Computed values

Crystal  Space group  Method  Remark  Result
hexagonal CuScO₂(112̄0) grown on cubic Si(100), lattice match 3  -  r²SCAN+rVV10 with HSE06 band edges  -  valence band step from Si to CuScO₂ -1.88 eV; conduction band step from Si to CuScO₂ 0.653 eV
1L-PdSe₂/1L-ZrSeS  -  r²SCAN+rVV10 with HSE06 band edges  -  conduction band step from ZrSeS to PdSe₂ 1.08 eV
1L-PtSTe/1L-ZrNBr  -  r²SCAN+rVV10 with HSE06 band edges  unreliable, as it has next to no gap  conduction band step from ZrNBr to PtSTe 0.711 eV
trigonal BiPO₄(0001) grown on rhombohedral RbLuO₂(0001)  -  r²SCAN+rVV10 with HSE06 band edges  -  valence band step from RbLuO₂ to BiPO₄ -0.897 eV; conduction band step from RbLuO₂ to BiPO₄ -0.980 eV
trigonal Ge₂As₂Te₅(0001) covered by fcc Cu(110)  -  r²SCAN+rVV10  -  shortest interatomic distance across the interface 2.57 Å; interface dipole barrier 0.287 eV
Cd4TeS3  R3m  HSE06 with spin-orbit coupling where it matters, at 300 K  -  density of states effective mass of holes calculated with the HSE06 hybrid functional 0.73 m_0
rhombohedral GeSb₂Te₄(0001) covered by triclinic HfZrO₄(001) [baddeleyite (001)]  -  r²SCAN+rVV10  -  interface separation energy 0.346 J m-2; shortest interatomic distance across the interface 3.12 Å; interface dipole barrier 0.249 eV
NbB2 on InGaAs2(001)  -  DFT (r2SCAN)  -  interfacial energy 1.36 J m-2
Pm-3m NbIr3(100) on P-43m Cu3VSe4(100)  -  r²SCAN+rVV10  -  shortest interatomic distance across the interface 2.44 Å; interface dipole barrier 0.276 eV
R-3m Sr3V2O8(0001) on P63/mmc BaNiO3(10-10)  -  r²SCAN+rVV10  -  interface separation energy 1.14 J m-2; shortest interatomic distance across the interface 2.55 Å; interface dipole barrier 0.154 eV
Im-3m Na(100) on Im-3 IrAs3(100)  -  r²SCAN+rVV10  -  shortest interatomic distance across the interface 2.81 Å; interface dipole barrier -2.68 eV
single-layer MoTe₂ on a VN(100) electrode  -  r²SCAN+rVV10 with HSE06 band edges  this method failed a lab check: a barrier's change between two contacts, against spectra  ΦBn 0.339 eV; ΦBp 1.04 eV